DFT (r2SCAN) predicts that BaPt5In2 (Pnnm) has a cell volume per atom of 20.3 Å³/atom.
DFT (r2SCAN) predicts that cubic Na3Co4Sn13 (Pm-3n) has a cell volume per atom of 21.9 Å³/atom.
DFT (r2SCAN) predicts that tetragonal Ba2Fe3O7 (I-4) has a cell volume per atom of 19.2 Å³/atom.
DFT (r2SCAN) gives orthorhombic CoGe2 (Cmce) a cell volume per atom of 14.1 Å³/atom.